HSE06 gives the CoPt₄ (1 1 0) surface [I4/m, No. 87] (8.6 Å film) a D(E) averaged from about 0.2 eV below to about 0.2 eV above E_F of 0.392 states/eV per atom, a spin polarization near the Fermi level of -31.70 % and a largest local spin magnetic moment μ_spin of 2.520 Bohr magnetons.
r2SCAN predicts that the Ba₃Pt₇Ga₂ (1 0 0) surface [C2/m, No. 12] (4.6 Å film) has a specific surface energy of 0.9 J/m^2.
PBEsol gives BaSr2RhO5 [Immm] (remark: doubtful) an atomic volume of 15 Å^3/atom.
r²SCAN+rVV10 predicts that the neutral iron vacancy (site 3 of 3) in Fe₃Co₄Ga [P4/mmm, No. 123] (32-atom cell, from the pure elements) has an energy of formation of 3.6 eV.
BEEF-vdW gives a (111) film of TiAl₃ (about 11 Å thick, with Co for the outermost Al) a D(E) averaged from about 0.2 eV below to about 0.2 eV above E_F of 0.883 states/eV per atom.
r²SCAN+SOC predicts that a neutral Cu-on-Se antisite (3-fold site) in Pt4CuSe8 [R-3m] (26-atom cell, from the pure elements) (remark: doubtful: it includes the strain energy of another functional's geometry) has an energy of formation of 2.3 eV.
HSE06 predicts that TaPd₂Cu [I4/mmm, No. 139] has a calculated VBM–CBM gap of 0.0 eV.
rVV10 gives Cu substituting for Sn in 1T-SnSe2 [P-3m1] (1 in 9) (remark: doubtful: it relaxed to a cell whose proportions differ from the given one's by over 8%) a total magnetic moment per cell of 0.750 Bohr magnetons and a largest local spin magnetic moment μ_spin of 0.132 Bohr magnetons.
r2SCAN gives MnHfF6 [R-3] a lattice parameter a of 5.585 Å, a lattice parameter c of 14.28 Å, a mass density of 4.488 g/cc, an average nearest-neighbor distance of 2.016 Å and a minimum distance between any two atoms of 2.003 Å. When it is measured, c = 14.11 Å (LiSbF6 type, low-temperature form, at or below 185 K). When MnHfF6 (Fm-3m) is measured, the density is 4.25 g/cm³ (X-ray density, X-ray powder diffraction).
r2SCAN gives a germanium dopant on an antimony site in trigonal Cs₃Sb₂Cl₉ [P3̄m1, No. 164] (1 in 4) (remark: doubtful: the moment doesn't fit the electron count, so bands are partly filled on this k-mesh) a total magnetic moment per cell of 0.778 Bohr magnetons and a largest local spin magnetic moment μ_spin of 0.205 Bohr magnetons.
PET-OMat-S (machine-learned potential) gives Ag₂Cu₄Al [R3m, No. 160] an E_f of 0.1 eV per atom.
MACE-MPA-0 (machine-learned potential) gives TiVS₃ [P2₁/m, No. 11] an arithmetic mean of the Voigt and Reuss shear moduli of 51.81 GPa, a Young's modulus (Voigt–Reuss–Hill average) of 125.5 GPa, a Voigt-Reuss-Hill Poisson ratio ν_VRH of 0.211, a longitudinal sound velocity v_l (polycrystalline) of 6.014 km/s, a shear sound speed (polycrystalline) of 3.641 km/s and a θ_D from elastic constants of 470.0 K.
MACE-MPA-0 (machine-learned potential) predicts that a neutral germanium antisite on the silicon site (site 1 of 3) in ordered Sn₀.₅Ge₀.₂₅Si₀.₂₅ [Cm, No. 8] (24-atom cell, from the pure elements) has an energy of formation of -0.2 eV.
HISS gives the NbMnFeAl (1 1 0) surface [F4̄3m, No. 216] (6.2 Å film) (remark: doubtful) an electron work function of 4.5 eV.
PBEsol gives the (10-10) surface of NiGe [P6/mmm] (14.3 Å film) a D(E) averaged from about 0.2 eV below to about 0.2 eV above E_F of 0.646 states/eV per atom.
HLE16 predicts that the TlHfS₂F (0 1 0) surface [P2₁/m, No. 11] (5.5 Å film) has a VBM depth below vacuum of 6.7 eV.